With DD-RSH-CAM, we obtain for CdPbTeO$_{6}$ (P312) a calculated band gap E$_{g}$ of 3.47 eV. Calculations on Ca2Ga2Al2Se7S (Pm) with HSE06 yield a calculated band gap E$_{g}$ of 1.95 eV. With HSE06, we obtain for Y4Te5Se3 (Fmm2) a calculated band gap E$_{g}$ of 0.00 eV. With B3LYP, we obtain for MgHfSiO$_{5}$ (Cc) a calculated band gap E$_{g}$ of 6.55 eV. With PBEsol+D3(BJ), we obtain for Zn$_{2}$SnSiN$_{4}$ (I$\bar{4}$) (biaxially strained by -2% in the (001) plane) a calculated band gap E$_{g}$ of 1.54 eV. Calculations on WMoPtAl (F$\bar{4}$3m) with BEEF-vdW yield a calculated band gap E$_{g}$ of 0.00 eV. With HISS+SOC, we obtain for V$_{2}$Os (P$\bar{3}$m1) a calculated band gap E$_{g}$ of 0.00 eV. Calculations on Co$_{6}$Zn$_{3}$SnPb$_{2}$ (Immm) with PBEsol+DMFT yield a calculated band gap E$_{g}$ of 0.00 eV.